Simulation summary

Crystal; Symmetry; System; Theory; Remark; Computed band gap [eV]; measured
Ge₂S₃H₂; R-3, no. 148; +0.75% biaxial strain in the (0001) plane; MN12-SX; -; 3.22; -
TaSe₂; R-3m, no. 166; +2.4% uniaxial strain along [1-100], other dimensions held; MS1; -; 0.00; unstrained TaSe2 (2H, P63/mmc): band gap 0 eV (a metal, no gap)
Cu2ZnO4; Fd-3m; -; r²SCAN; -; 0.28; -
ZnSiO₃; Pnma, no. 62; -; GGA-PBEsol; -; 3.73; -
CH₇Ga₃O; P-1, no. 2; -1.2% biaxial strain in the (010) plane; DFT-LDA; -; 2.51; -
InLaSr₂Te₄; P2/m, no. 10; -; GGA-PBEsol; -; 0.00; -
LaCmBr₃Cl₃; P-6, no. 174; -3% uniaxial strain along [11-20]; GGA-PBEsol; -; 2.56; -
Zn₄CuCaBaGe₃; P-4m2, no. 115; -; HSE; -; 0.00; -
TiAl3-type InPd₃; -; -; MS-B86bl; -; 0.00; -
Te₂Se; P6₃mc, no. 186; +1.5% uniaxial strain along [0001]; r²SCAN+rVV10; -; 0.64; -
LuCl₃; P6₃/m, no. 176; -; SCAN+rVV10; -; 4.30; -
Zn₂Cd₂MgO₅; C222, no. 21; -; HSE; -; 2.04; -
S; C2/m, no. 12; at 6 GPa; HSE06+D3(BJ); -; 0.00; S (Fddd) at ambient pressure: band gap 2.65 eV (298 K)
β-WB; -; -; HSE03; -; 0.00; band gap 0 eV (β, orthorhombic Bf CrB-type, metallic, no gap)
SnCdTlKS₄; I222, no. 23; -; TASK; -; 3.53; -
VInO₄; Cmcm, no. 63; at 15 GPa; HSE; -; 3.59; -
In₂CaS₄; I422, no. 97; -; PBEsol0; -; 3.64; In2CaS4 (Fd-3m): band gap 1.98 eV
C₁₂H₁₂S₄; P2₁/c, no. 14; -; DD-RSH-CAM; -; 3.39; -
SnGeO4; Cmmm; -; vdW-DF-C09; -; 0.75; -
RhKBr₆; R-3, no. 148; -; PBEsol+DMFT; -; 0.00; -
TaRhCoCd; I-4m2; -; BEEF-vdW; -; 0.00; -
Zn₄GeSTe₄; I4mm, no. 107; -; HSE; -; 0.00; -
CrOCl; -; 2D sheet, +1% uniaxial strain in its plane, at right angles to a shortest lattice vector, other dimensions held; PBEsol+U; -; 1.77; -
C₁₄H₁₂N₂O₄; P-1, no. 2; +1.6% biaxial strain in the (001) plane, other dimensions held; HSE06+D3; -; 4.15; -
MoSn3Se8; P3m1; -; PBEsol+DMFT; -; 0.00; -
NaLi2Rh3S6; R-3; +0.8% uniaxial strain along [0001]; DSH; -; 2.41; -
Mo₄TaTi; F-43m, no. 216; -; WC; -; 0.00; -
ZnHg₂PbTe₄; R3m, no. 160; -; PBEsol0; doubtful: differences from other cells or methods may come from unequal k-meshes, smearings or other settings; 1.50; -
PdNiLa₄N₄; Cmmm, no. 65; -; DFT-LDA; -; 0.00; -
Zr₄Mg₅; I4/mmm, no. 139; +2% biaxial strain in the (110) plane; GGA-PBEsol; -; 0.00; -
Au₂AgK₂FrSb₂; C2/m, no. 12; -; r²SCAN0; -; 2.11; -
Sn₅MgSe₆; C2/m, no. 12; -; DFT-LDA; doubtful: the gap is so narrow that the bands may be crossed or inverted; 0.11; -